Calculated properties

BeCoRhO₄ (beryllium cobalt rhodium oxide) [No. 62] was studied in HSE, where its calculated smallest direct band-gap energy E_g,dir equals 3.00 eV, its density equals 6.35 g cm⁻³ and its decomposition energy ΔE_d (compound minus competing phases) equals -17 meV/atom.
Within r²SCAN, SrY₂Sc₂HfO₆(O₂)₃ [No. 8] is found to have a net magnetization of 0.00 μ_B/atom.
The (010) surface of TiTaVCo₃Sn₂Bi [No. 8] (non-spin-polarized) was studied in r²SCAN, where its ionization potential equals 4.47 eV.
The (101) surface of Er-Cu-Al compound Er₆Cu₂Al [No. 71] was studied in r²SCAN, where its WF equals 3.56 eV.
Within r²SCAN, BaIr₂C (barium iridium carbide) [No. 123] is found to have a bulk modulus B_0 of 127 GPa.
Within r²SCAN, the Li-Mo-Ga compound LiMo₂Ga₃ [No. 213] is found to have a bulk modulus B_0 of 160 GPa.
Ca₃Au₄(BF₄)₂F₂₄ [No. 143] was studied in r2SCAN+rVV10, where its bulk modulus B_0 equals 12 GPa.
Experiment gives Bi2MgO6 (P42/mnm) a band gap of 1.61 eV (trirutile). Within GW (G0W0@HSE06), Bi2MgO6 [P42/mnm] (start: HSE06) is found to have a calculated E_g of 1.66 eV.
Mg4HfTi3N8 [R-3m] was studied in r2SCAN+rVV10, where its calculated E_g equals 0.74 eV.
Na2Ti4O9 [C2/m] was studied in r2SCAN, at 300 K with vibrations, where its equilibrium volume at 300 K (r2SCAN + phonons) equals 11.74 Å3/atom.
The (11-1) surface of VO2F [P21/c] was studied in r2SCAN+U+rVV10, where its surface energy equals 0.46 J/m².
Within r²SCAN, Ni4Zn2AlGe [Pmmm] is found to have a density of 8.21 g cm⁻³, a decomposition energy ΔE_d (compound minus competing phases) of 35 meV/atom, an E_coh of 3.94 eV atom⁻¹ and a total density of states (TDOS) at E_F of 0.46 per eV per atom.